Computed values

Si-rich a-SiN:H with 13 at.% H (Si52N56H16 model), reaction Si-N + HF → Si-F + H-N of one molecule with one Si-N bond, at one 1.71 Å bond picked as typical, with the attacked Si bonded to 1 H and 3 N, and the leaving N to 3 Si at angles of 115° and 118° to the bond by r2SCAN+rVV10 (remark: barely checked against measurements; the glass is a bond-switching model; probably about 0.2 eV too low, to judge by coupled cluster on molecules; the attacked bond doesn't fully break) => transition state energy E_TS (referenced to the free gas and pristine glass) 0.94 eV, E_TS − E(lowest state of the molecule beside the bond) 1.05 eV
amorphous SiO2 with 4.1 OH per nm², C atom (in C5H15N2Si; bonded to 3 H and Si) of the adsorbed product of the step O-H* + SiMe2(NMe2)2 → O-SiMe(NMe2)2* + CH4, coverage 0.69 per nm² by r2SCAN ΔSCF on r2SCAN+rVV10 geometries (remark: its lab check passed, but had no case like this; one small patch, and a learned potential made the glass; the surface is metastable, as it has a lower form; the product may have lower forms) => C 1s BE (vs. E_vac of the adsorbate-free surface, one-point calibration to experiment) 290.03 eV
α-AlF3(01-12), five-coordinated site, ligand transfer F* + SiCl2(CH3)2 → Cl* + SiFCl(CH3)2, which hands Cl to a top Al atom (originally bonded to 5 F), 1.92 nm² cell by ωB97M-V//r2SCAN+rVV10 (remark: not checked against measurements) => adsorption energy E_ads prior to reaction, with negative values for exothermic adsorption -1.00 eV, reaction energy before product desorption, relative to the separated reactants -1.21 eV
IrO2 (P42/mnm), rutile-type structure, in tension along [100], other stresses relaxed by RPBE (remark: the same calculation in r2SCAN missed its lab check) => ideal strength in tension (first peak of the true stress vs. strain curve) 41.7 GPa
Ru(10-15) with adsorbed CH3CH2CH3 by detailed balance with unit sticking on rev-vdW-DF2 (remark: this method missed its lab check on binding energies) => log10(k_des/s⁻¹) at 200 °C 9.1, log10(k_des/s⁻¹) at 300 °C 10.3, log10(k_des/s⁻¹) at 400 °C 11.1
chlorine-passivated Si(100)-2×1 surface with a single Cl on every dimer atom, F atom (in CF2; bonded to C; one of 2 alike) of reacted CF2 (inserted into a surface Si-Si bond), coverage 0.85 per nm² by r2SCAN ΔSCF on r2SCAN+rVV10 geometries (remark: not checked against measurements; other products may be lower) => F 1s core-level shift with respect to C-bound F in gaseous CF2 -4.05 eV, F 1s CLS in the initial-state approximation, relative to F bonded to C in isolated CF2 molecules -1.18 eV, core-hole screening part of the F 1s CLS relative to F bonded to C in an isolated CF2 molecule -2.87 eV
barium-doped ZrO2 in the polar Pca2_1 phase, Ba on 3.12% of cation sites with compensating V_O on 1.56% of O sites, stress-free, one quasi-random Zr31BaO63 cell by LDA (remark: not checked against measurements) => a lattice parameter 5.232 Å, lattice constant b 5.017 Å, lattice constant c 5.057 Å
clean (100)-oriented TiN surface, reaction RuO4 → RuO4* (between the inhibitors) at a full inhibitor layer of benzotriazole (bound by benzotriazole → C6H4N3* + ½ H2; 5.0 per nm²), 1.78 nm² cell by r2SCAN+rVV10 (remark: not checked against measurements) => ΔE_r for forming the adsorbed products from the non-interacting reactants -3.51 eV